First-principles data

crystal & symmetry & functional & incompressibility [GPa] \\
\hline
TaNb$_2$P$_3$ & P-6m2 & PBE & 190 \\